First-principles data

Compound, Space group, Case, Functional, Remark, Result
Ir2Pt2GeSi3, Pm, +3% uniaxial strain along [100], DFT-r2SCAN, -, unit-cell parameter a 5.646 Å; lattice constant b 3.552 Å; lattice constant c 6.064 Å; volumetric mass density 12.72 g/cm^3; average nearest-neighbor distance ⟨d_NN⟩ 2.414 Å; d_min(Ir–first shell) 2.387 Å
high quartz (SiO2), -, +2% biaxial (0001) strain at constant perpendicular cell length, DFT-PBE, doubtful, m_h* (harmonic average over directions) 2.574 m₀
NaLaHfSnO6, "I-4, no. 82", -, MS2, -, average electron effective mass 0.63 m₀
CsRbLiInCl6, F-43m, -, DFT (LDA), -, average electron effective mass 0.47 m₀
hafnium selenide (HfSe2), "P63/mmc, no. 194", -, DFT-PBEsol, doubtful: it includes the strain energy of another functional's geometry, total energy relative to the octahedrally coordinated 1T polytype 171.3 meV/atom
Ga5AlPAs5, "P3m1, no. 156", under uniaxial strain of +1% in the [1-100] direction, DFT-PBE, -, m_h* (harmonic average over directions) 0.094 m₀; strain energy per atom 0.722 meV/atom; stress along the uniaxial loading direction (positive for tension) 1.091 GPa
Bi3SbTe6, "R3m, no. 160", +2% equibiaxial strain in (0001), GFN1-xTB (tight binding), -, strain energy per atom 4.239 meV/atom; average in-plane stress (tensile positive) 1.122 GPa
copper gallium oxide (CuGaO2), "P3m1, no. 156", -, DFT-PBE, -, DOS within ~0.2 eV of E_F 0.417 states/eV per atom; average Fermi velocity 1.412 10⁵ m/s; near-E_F spin polarization -24.74 %; largest local magnetic moment (spin contribution) 0.132 μB
Fe5Co3Pt2, P4/mmm, -, PW91, -, magnetic moment 2.01 Bohr magnetons per atom
cesium lithium tin nitride (CsLiSnN2), "P-4m2, no. 115", -0.5% equibiaxial strain in (001), PBEsol+D3(BJ), -, m_h* (harmonic average over directions) 1.426 m₀; strain energy per atom 0.397 meV/atom; average in-plane stress (tensile positive) -0.714 GPa
Cu2PbGeSe4, I-4, -3% biaxial strain in the (001) plane, PET-OMAD-S (machine-learned potential), -, atomic volume 24.2 Å³ per atom
zirconium tin selenide (ZrSnSe4), "P-3m1, no. 164", -, DFT-HSE06, -, computed band gap E_g 0.78 eV